| crystal | symmetry | case | theory | remark | result |
|---|---|---|---|---|---|
| interstitial-type Ag defect near the boundary of non-crystalline Al₂O₃ on non-crystalline InGaZn₄O₇ | - | 0.1 Å into amorphous InGaZn₄O₇ from interface 1, bonded to 4 O at charge +3 and to 4 O + 1 Zn at charge +1 | HISS | one site in one model; includes a wider rearrangement of the stack; the defect moves or rebonds away from this site; not converged with the cell's size; its depth differs with its charge | effective correlation energy U (charge +2) 0.50 eV |
| aluminum nitride | - | substitutional titanium impurity at the aluminum site, defect conc. 1E20/cm3, q = -1, 2 unpaired e⁻, directional avg., excl. free-carrier scattering | r²SCAN + T-matrix and Boltzmann transport | this method missed its lab check on dopants that give free carriers; the defect's scattering is probably a little low; leaves out scattering by the defect's spin or reorientation | lattice thermal conductivity at 300 K (free paths limited by boundaries to 20 nm) 28.6 W/(m K); lattice thermal conductivity at 300 K (free paths limited by boundaries to 100 nm) 58.3 W/(m K); lattice thermal conductivity at 300 K (free paths limited by boundaries to 1000 nm) 95.8 W/(m K) |
| amorphous In-Ga-Zn oxide (In:Ga:Zn = 10:1:1) | - | In atom (with a share of the trapped electrons; neighbours O at 2.04, 2.29, 2.41 and 2.55 Å; nearest metal In at 2.98 Å; 2.51 Å from the defect) at interstitial H (charge -1; as a hydroxyl; nearest metals In at 2.5 Å, In at 2.6 Å, In at 2.7 Å, In at 2.7 Å and In at 3.0 Å) | r²SCAN | not checked against measurements; a learned potential made the glass; it may ionize in a larger cell; metals trap two of the electrons, and in HSE06 such forms are almost never as stable as charge +1; includes a lasting rearrangement of the glass; without the cell's charged background, about 0.2 eV higher per unit of positive charge; with the core hole its sign may differ | initial-state In 1s binding-energy shift (relative to its element's mean in the defect-free film) 0.51 eV; initial-state In 1s binding-energy shift (relative to the same atom without the defect) 0.30 eV |
| Bi substituted at the Ru position in non-crystalline Ru₅₀Ti₅₀ | - | mean of the per-site values | PBEsol on r²SCAN geometries | not checked against measurements; a learned potential made the glass; sites were chosen for an easy hop of the host's atom | binding energy to a neighbouring Ru vacancy (positive if they attract) 0.66 eV |
| Nb₄N₃ | I4/mmm | osmium diffusing interstitially | PBEsol on r²SCAN geometries | not checked against measurements | migration barrier (within the (001) plane) 2.91 eV; upper bound on the migration barrier (in all three dimensions) 3.77 eV; solution energy at the highest saddle (against bulk Os) 9.27 eV |
| adsorbate-free cubic-phase TaN(100) with structural distortion | - | surface N atom (bonded to 5 Ta, and to Si of the adsorbate; 0.6 Å below the adsorbate-free surface's top heavy atom) beside intact adsorbed SiH2(NEt2)2, areal coverage of 0.65 per square nanometer | r²SCAN ΔSCF on r²SCAN+rVV10 geometries | its lab check passed, but had no case like this; the thin slab distorts; the surface is metastable, as it has a lower form; the slab is probably too thin, so it may be 0.4 eV off | core-level N 1s binding energy (from the Fermi level, calibrated to one measured line) 397.95 eV; core-level N 1s binding-energy shift (relative to the substrate's own line) -0.47 eV; initial-state part of the N 1s shift (relative to the substrate's own line) -0.79 eV; final-state (screening) part of the N 1s shift (relative to the substrate's own line) 0.32 eV |
| a Si vacancy near the interface of pseudomorphic Si on Si0.75Ge0.25(001) | - | 2.0 Å into the Si from interface 1, at a site bonded to 4 Si | HISS | one site in one model; a nearby site is lower; a lower state of another sort isn't counted; the same calculation in HSE06 missed its lab check | transition level above valence band of Si0.75Ge0.25 (+1/0) 0.23 eV; transition level above valence band of Si0.75Ge0.25 (0/-1) 0.65 eV |
| SnO₂(110) (rutile, fluorinated, F coverage 9.3 nm⁻²) | - | reaction Sn* + F* + Hacnac(g) → Sn(acnac)* + HF(g) (acnac = 4-iminopent-2-en-2-olate) at a top Sn atom (originally bonded to 5 O and 1 F), simulation cell with a 1.29 nm² cross-section parallel to the surface | rev-vdW-DF2//r²SCAN+rVV10 | not checked against measurements; a state may be metastable; sensitive to the slab's thickness | reaction energy of the ligand's uptake 0.08 eV |
| amorphous GaZnO_x (Ga/Zn = 5/1) | - | O atom (bonded to 3 Ga; 3.77 Å from the defect) at interstitial H (charge -1; as a hydroxyl; nearest metals Ga at 2.5 Å, Ga at 2.8 Å, Ga at 2.8 Å, Ga at 2.8 Å and Zn at 3.2 Å) | r²SCAN | such values missed their lab check; a learned potential made the glass; metals trap two of the electrons | quadrupole coupling C_Q of ¹⁷O 5.37 MHz; field-gradient asymmetry η 0.29 |
| hydroxylated (111) surface of bixbyite Y₂O₃ with 3.1 bridging OH groups per nm², following adsorption of 1.0 HCl per nm² | - | simulation cell with a 1.94 nm² cross-section parallel to the surface | r²SCAN+rVV10 | a rebuilt layer, which a real surface needn't reach; from a provisional projection | mean ICOHP of the intact back bonds to Y before the modification (surface O bonded to 1 H of the added atoms) -4.42 eV; mean ICOHP of the intact back bonds to Y after the modification (surface O bonded to 1 H of the added atoms) -2.55 eV |
| Ru(10-10) with 1.1 Cl per nm² on its terrace | - | etch step *RuOCl2 + *Cl → RuOCl3(g) (the Ru is an adatom, and takes Cl from the terrace), 0.92 nm² cell | r²SCAN+rVV10 | not checked against measurements; r2SCAN+rVV10's magnetism here may be an artefact; the open-shell product is less sure | reaction energy (to the separated products) 8.27 eV |
| hydroxylated monoclinic ZrO2(-111), with 4.5 bridging OH per nm² | - | C atom (bonded to 3 H and N; C-N 1.45 Å) of intact adsorbed Zr(NEtMe)4, coverage 0.75 per nm² | HSE06 ΔSCF on r²SCAN+rVV10 geometries | not checked against measurements; a bond of the surface opens | core-level C 1s binding-energy shift (relative to C bonded to 3 H and N in gaseous Zr(NEtMe)4, a mean over 4 such atoms) -0.36 eV |
| monolayer of MoS2 | - | one impact of a neutral 50 eV Ar atom, incident at 55° from the normal, on a line that passes 1.18 Å from S at the top and 1.53 Å from S at the top, slab at 0 K, depths below the host's highest atom, negative above it | r²SCAN molecular dynamics | one trajectory, not a mean | kinetic energy of the projectile (at 26.5 fs) 36.99 eV; kinetic energy of the projectile (at 27.5 fs) 35.82 eV; kinetic energy of the projectile (at 41.7 fs) 29.66 eV; kinetic energy of the projectile (at 58.2 fs) 29.91 eV; kinetic energy of the projectile (at 80 fs) 30.54 eV; kinetic energy of the projectile (at 96 fs) 30.66 eV |
| pre-reactive complex in the gas-phase reaction of SnCl₄ with HN(CH₃)₂ forming Sn(N(CH₃)₂)Cl₃ and HCl | - | 2S+1 = 1 | ωB97X-D3(BJ) | - | Sn-Cl distance (bond that the reaction breaks) 2.32 Å; Sn-Cl Mayer bond order (bond that the reaction breaks) 0.94; H-N distance (bond that the reaction breaks) 1.02 Å; H-N Mayer bond order (bond that the reaction breaks) 0.94; Sn-N distance (bond that the reaction forms) 2.33 Å; Sn-N Mayer bond order (bond that the reaction forms) 0.47 |
| single Mn atom adsorbed on Rh(111) at a biaxial strain of −1.5% | - | - | GGA-PBEsol | - | distance to the nearest Rh atom (at the easiest hop's saddle) 2.38 Å; height above the clean surface's outermost atom (at the easiest hop's saddle) 1.94 Å; Bader charge (at the easiest hop's saddle) 0.64 e; magnitude of its Hirshfeld spin moment (at the easiest hop's saddle) 4.23 μB |
| the reaction Ir(MeCp)(chd)* → Ir(chd)* + (MeCp)* on Ir(111) precovered with 5.6 NH per nm² | - | 1.61 nm² cell, chd: 1,3-cyclohexadiene | harmonic transition-state theory on RPBE//rev-vdW-DF2 | the layer has a lower arrangement that the search missed; the search may have missed a lower arrangement of the layer; DFT didn't follow the whole path; may be too fast, as any rise to the separated fragments isn't counted | log10 of the reaction probability per collision from the gas (300 °C, if the layer doesn't block it) -26.7 |
| loss of one F atom from adsorbed PFO to the Pt(111) surface, leaving PO* and F* | - | - | harmonic transition-state theory on optB88-vdW//rev-vdW-DF2 | the same calculation in rev-vdW-DF2 missed its lab check on barriers | log10 of the forward rate constant in s⁻¹ (200 °C) 2.2; log10 of the forward rate constant in s⁻¹ (300 °C) 4.1; log10 of the forward rate constant in s⁻¹ (400 °C) 5.5; log10 of the backward rate constant in s⁻¹ (300 °C, per site at unit coverages) 10.4 |
| reactant complex of the gas-phase protolysis Ru(Me-amd)2(CO)2 + (CH3)3CNH2 → Ru((CH3)3CNH)(Me-amd)(CO)2 + HMe-amd | - | singlet; HMe-amd: N,N'-dimethylacetamidine, Me-amd: N,N'-dimethylacetamidinate | PW6B95-D3(BJ)//ωB97X-D3(BJ) | not checked against measurements | enthalpy at 298 K relative to the separated reactants -29.1 kJ/mol |
| GaAl₃P₄ | P4̄3m | substitutional silver impurity at the gallium site, atomically ordered alloy | r²SCAN with HSE06 band edges | - | highest stable charge 1 e; lowest stable charge -2 e |
| H-occupied O vacancy in amorphous Ga-Zn oxide with Ga:Zn = 2:1 | - | charge +1, H coordinated by 2 Ga (1.55 Å, 2.17 Å), nearest-neighbour O of H at 2.42 Å | r²SCAN | a learned potential made the glass; this method's wavenumbers just missed their lab check | highest harmonic wavenumber of H 1926 cm-1; Bader charge of H -0.38 e |
| alpha-aluminum oxide | - | carbon-vacancy pair (C_{Al}–V_{Al}), most stable geometry for each charge state | HSE06 | the spin is unsure; the supercell may bias an open shell's anisotropy; not checked against measurements | slope of the formation energy with tensile biaxial strain in the (001) plane (charge 0) 31 meV/%; slope of the formation energy with tensile strain under uniaxial stress along [100] (charge 0, minimum over orientations) 1 meV/%; slope of the formation energy with tensile strain under uniaxial stress along [100] (charge 0, maximum over orientations) 26 meV/% |
| clean (110) surface of tungsten | - | C atom (bonded to 2 H and 2 C; C-C 1.51 to 1.52 Å) of intact adsorbed BuNH2, areal coverage of 0.88 per square nanometer | RPBE ΔSCF on r²SCAN+rVV10 geometries | its lab check passed, but had no case like this | core-level C 1s binding energy (from the Fermi level, calibrated to one measured line) 284.90 eV |
| Si(111), with one H on each top Si atom | - | reaction Si-H* + SiH(NMe2)3 → Si-SiH(NMe2)2* + HNMe2 (ligand exchange on a hydrogen-ended surface), 1.15 nm² cell | RPBE//r²SCAN+rVV10 | not checked against measurements | adsorption energy before reaction (negative if bound) 0.45 eV; reaction energy (from the separated reactants to the separated products) 0.77 eV; reaction energy (from the separated reactants to the adsorbed products, before desorption) 0.92 eV; desorption energy of the gaseous product -0.15 eV |
| reaction HCl* → Cl* + H* on Al-terminated γ-TiAl(110) precovered with 11.0 Cl per nm² | - | 1.37 nm² of surface per periodic cell | rev-vdW-DF2 | this method missed its lab check on clean surfaces' barriers; the layer has a lower arrangement that the search missed; the surface itself rearranges; counts from the reactant's rearranged layer; the top may be too high, as its layer is in a higher form than the reactant's; may include a further rebuilding of the surface; the layer is metastable | energy of the transition state relative to the gas-phase reactant 1.93 eV; energy of the transition state less that on the clean surface, both relative to the gas 2.11 eV |